Calculated properties

lone W adatom at a step of Nb(110) whose edge runs along a close-packed row | transition-state theory on RPBE with PBEsol's prefactor (remark: the same calculation in r2SCAN+rVV10 missed its lab check on barriers; the adatom is metastable, as it's lower once it enters or rearranges the surface; the slab's magnetism may be an artefact; the prefactor is assumed, and may be tenfold off) | exchange-mediated step-descent rate per path, 25 °C 1.5e+09 s⁻¹ | exchange-mediated step-descent rate per path, 100 °C 6.1e+09 s⁻¹ | exchange-mediated step-descent rate per path, 250 °C 2.9e+10 s⁻¹ | exchange-mediated step-descent rate per path, 400 °C 6.8e+10 s⁻¹
Rh monomer at an A step (square microfacet) on Pd(111) | transition-state theory on RPBE with PBEsol's prefactor (remark: the same calculation in r2SCAN+rVV10 missed its lab check on barriers; the adatom is metastable, as it's lower once it enters or rearranges the surface; the slab's magnetism may be an artefact; the prefactor is assumed, and may be tenfold off) | exchange-mediated step-descent rate per path, 25 °C 4.9e+10 s⁻¹ | exchange-mediated step-descent rate per path, 100 °C 1e+11 s⁻¹
single Mg adatom at an A-type step on Mg(0001) | transition-state theory on PBEsol with r²SCAN+rVV10's prefactor (remark: the same calculation in r2SCAN+rVV10 missed its lab check on barriers; the prefactor is assumed, and may be tenfold off; only a scale, as the barrier is under 3 kT) | exchange-mediated step-descent rate per path, 25 °C 1.1e+12 s⁻¹ | exchange-mediated step-descent rate per path, 100 °C 1.1e+12 s⁻¹ | exchange-mediated step-descent rate per path, 250 °C 1.1e+12 s⁻¹ | exchange-mediated step-descent rate per path, 400 °C 1.1e+12 s⁻¹
lone Au adatom at a step of Al(100) whose edge runs along a close-packed row | transition-state theory on RPBE with r²SCAN+rVV10's prefactor (remark: the same calculation in r2SCAN+rVV10 missed its lab check on barriers; the prefactor is assumed, and may be tenfold off) | exchange-mediated step-descent rate per path, 25 °C 57 s⁻¹ | exchange-mediated step-descent rate per path, 100 °C 8000 s⁻¹ | exchange-mediated step-descent rate per path, 250 °C 2.2e+06 s⁻¹ | exchange-mediated step-descent rate per path, 400 °C 5e+07 s⁻¹
Ag monomer at an A step (square microfacet) on Cu(111) | transition-state theory on PBEsol with r²SCAN+rVV10's prefactor (remark: the same calculation in r2SCAN+rVV10 missed its lab check on barriers; the prefactor is assumed, and may be tenfold off) | exchange-mediated step-descent rate per path, 25 °C 930 s⁻¹ | exchange-mediated step-descent rate per path, 100 °C 63000 s⁻¹ | exchange-mediated step-descent rate per path, 250 °C 7.7e+06 s⁻¹ | exchange-mediated step-descent rate per path, 400 °C 1.1e+08 s⁻¹
lone Fe adatom at a step of Ni(100) whose edge runs along a close-packed row | transition-state theory on r²SCAN+rVV10 with RPBE's prefactor (remark: this method missed its lab check on barriers; the prefactor is assumed, and may be tenfold off) | exchange-mediated step-descent rate per path, 25 °C 0.14 s⁻¹ | exchange-mediated step-descent rate per path, 100 °C 71 s⁻¹ | exchange-mediated step-descent rate per path, 250 °C 84000 s⁻¹ | exchange-mediated step-descent rate per path, 400 °C 4.2e+06 s⁻¹
lone Ti adatom at a step of Ag(100) whose edge runs along a close-packed row | transition-state theory on r²SCAN+rVV10 (remark: this method missed its lab check on barriers; the adatom is metastable, as it's lower once it enters or rearranges the surface; the prefactor is assumed, and may be tenfold off) | exchange-mediated step-descent rate per path, 25 °C 1.4e+07 s⁻¹ | exchange-mediated step-descent rate per path, 100 °C 1.8e+08 s⁻¹ | exchange-mediated step-descent rate per path, 250 °C 3.2e+09 s⁻¹ | exchange-mediated step-descent rate per path, 400 °C 1.6e+10 s⁻¹
lone Pt adatom on stepped Rh(111) at the B step (triangular microfacet) | transition-state theory on PBEsol (remark: the same calculation in r2SCAN+rVV10 missed its lab check on barriers; the prefactor is assumed, and may be tenfold off) | exchange-mediated step-descent rate per path, 25 °C 30000 s⁻¹ | exchange-mediated step-descent rate per path, 100 °C 1.1e+06 s⁻¹ | exchange-mediated step-descent rate per path, 250 °C 6.2e+07 s⁻¹ | exchange-mediated step-descent rate per path, 400 °C 5.9e+08 s⁻¹
In monomer at an A step (square microfacet) on Au(111) | transition-state theory on RPBE with r²SCAN+rVV10's prefactor (remark: the same calculation in r2SCAN+rVV10 missed its lab check on barriers; the prefactor is assumed, and may be tenfold off; only a scale, as the barrier is under 3 kT) | exchange-mediated step-descent rate per path, 250 °C 1.1e+11 s⁻¹ | exchange-mediated step-descent rate per path, 400 °C 1.8e+11 s⁻¹
lone Ir adatom on stepped Hf(0001) at the B step (triangular microfacet) | transition-state theory on RPBE with PBEsol's prefactor (remark: the same calculation in r2SCAN+rVV10 missed its lab check on barriers; the adatom is metastable, as it's lower once it enters or rearranges the surface; the program warned about an electronic state; the prefactor is assumed, and may be tenfold off) | exchange-mediated step-descent rate per path, 25 °C 2.1 s⁻¹ | exchange-mediated step-descent rate per path, 100 °C 560 s⁻¹ | exchange-mediated step-descent rate per path, 250 °C 330000 s⁻¹ | exchange-mediated step-descent rate per path, 400 °C 1.1e+07 s⁻¹
Mn monomer at an A step (square microfacet) on Re(0001) | transition-state theory on r²SCAN+rVV10 (remark: this method missed its lab check on barriers; functionals disagree on its spin; the prefactor is assumed, and may be tenfold off) | exchange-mediated step-descent rate per path, 25 °C 0.0068 s⁻¹ | exchange-mediated step-descent rate per path, 100 °C 5.1 s⁻¹ | exchange-mediated step-descent rate per path, 250 °C 9800 s⁻¹ | exchange-mediated step-descent rate per path, 400 °C 650000 s⁻¹
lone Ir adatom on stepped Zr(0001) at the B step (triangular microfacet) | transition-state theory on RPBE with PBEsol's prefactor (remark: the same calculation in r2SCAN+rVV10 missed its lab check on barriers; the program warned about an electronic state; the slab's magnetism may be an artefact; the prefactor is assumed, and may be tenfold off) | exchange-mediated step-descent rate per path, 25 °C 380000 s⁻¹ | exchange-mediated step-descent rate per path, 100 °C 9.1e+06 s⁻¹ | exchange-mediated step-descent rate per path, 250 °C 3.4e+08 s⁻¹ | exchange-mediated step-descent rate per path, 400 °C 2.5e+09 s⁻¹
Pd monomer at an A step (square microfacet) on Ti(0001) | transition-state theory on RPBE with PBEsol's prefactor (remark: the same calculation in r2SCAN+rVV10 missed its lab check on barriers; the prefactor is assumed, and may be tenfold off) | exchange-mediated step-descent rate per path, 25 °C 46 s⁻¹ | exchange-mediated step-descent rate per path, 100 °C 6500 s⁻¹ | exchange-mediated step-descent rate per path, 250 °C 1.8e+06 s⁻¹ | exchange-mediated step-descent rate per path, 400 °C 4.1e+07 s⁻¹
lone Ta adatom on stepped Ir(111) at the B step (triangular microfacet) | transition-state theory on PBEsol with r²SCAN+rVV10's prefactor (remark: the same calculation in r2SCAN+rVV10 missed its lab check on barriers; the prefactor is assumed, and may be tenfold off) | exchange-mediated step-descent rate per path, 25 °C 20000 s⁻¹ | exchange-mediated step-descent rate per path, 100 °C 840000 s⁻¹ | exchange-mediated step-descent rate per path, 250 °C 6e+07 s⁻¹ | exchange-mediated step-descent rate per path, 400 °C 6.5e+08 s⁻¹
lone Mn adatom at a step of V(110) whose edge runs along a close-packed row | transition-state theory on r²SCAN+rVV10 with PBEsol's prefactor (remark: this method missed its lab check on barriers; the program warned about an electronic state; functionals disagree on its spin; the prefactor is assumed, and may be tenfold off) | exchange-mediated step-descent rate per path, 25 °C 48000 s⁻¹ | exchange-mediated step-descent rate per path, 100 °C 1.7e+06 s⁻¹ | exchange-mediated step-descent rate per path, 250 °C 9.5e+07 s⁻¹ | exchange-mediated step-descent rate per path, 400 °C 8.9e+08 s⁻¹
a single Al adatom at an A step (with a square microfacet) of Zn(0001) | transition-state theory on PBEsol with r²SCAN+rVV10's prefactor (remark: the same calculation in r2SCAN+rVV10 missed its lab check on barriers; the adatom is metastable, as it's lower once it enters or rearranges the surface; the prefactor is assumed, and may be tenfold off; only a scale, as the barrier is under 3 kT) | exchange-mediated step-descent rate per path, 25 °C 1.3e+12 s⁻¹ | exchange-mediated step-descent rate per path, 100 °C 1.5e+12 s⁻¹ | exchange-mediated step-descent rate per path, 250 °C 1.7e+12 s⁻¹ | exchange-mediated step-descent rate per path, 400 °C 1.9e+12 s⁻¹
lone Zr adatom at a step of Pt(100) whose edge runs along a close-packed row | transition-state theory on RPBE with r²SCAN+rVV10's prefactor (remark: the same calculation in r2SCAN+rVV10 missed its lab check on barriers; the adatom is metastable, as it's lower once it enters or rearranges the surface; the prefactor is assumed, and may be tenfold off) | exchange-mediated step-descent rate per path, 25 °C 2.2e+06 s⁻¹ | exchange-mediated step-descent rate per path, 100 °C 3.8e+07 s⁻¹ | exchange-mediated step-descent rate per path, 250 °C 9.6e+08 s⁻¹ | exchange-mediated step-descent rate per path, 400 °C 5.8e+09 s⁻¹